Crystal  Symmetry  System  Theory  Remark  Surface energy [J m⁻²]
(001) Ta2Sn3Zn2O13 surface  P-1  -  DFT-r2SCAN  -  1.07
Ni2PtGa3  P212121  (210) surface, no spin  DFT-r2SCAN  -  1.48
ThZrBi  P4/nmm  (112) surface  r²SCAN+rVV10  -  1.43
wolframite-type InVO4  P2/c  (010) surface, another cut  r²SCAN+rVV10  -  0.91
(123) scheelite-type ZnSrF4 surface  -  -  DFT-r2SCAN  perhaps lowered by a distortion  0.58
Mg2Ni3Pt  R-3m  (10-11) surface  DFT-r2SCAN  -  1.68
(20-21) Pd6HfY surface  P63/mmc  -  DFT-r2SCAN  -  1.83
(201) Ga4CuV2 surface  P4/mbm  -  DFT-r2SCAN  -  1.59
(101) Al3In12GdF24 surface  Fmmm  -  DFT-r2SCAN  perhaps lowered by a distortion  0.01
(101) ZrSm2PbO7 surface  P-4m2  -  DFT-r2SCAN  may be polar  1.10
(001) MgBaPF surface  P4/nmm  -  DFT-r2SCAN  may be polar  0.87
(01-15) ordered SnSb0.5As0.5 surface  R-3m  -  r²SCAN+rVV10  -  0.48
(130) Ag2Pt surface  Cmcm  -  r²SCAN+rVV10  -  1.47
(10-11) InSc2Se surface  P63/mmc  -  DFT-r2SCAN  -  0.85
(100) rock-salt barium sulphide surface  -  -  r²SCAN+rVV10  -  0.47
(10-1) Ge5NbOF15 surface  P1  -  r²SCAN+rVV10  perhaps lowered by a distortion  0.30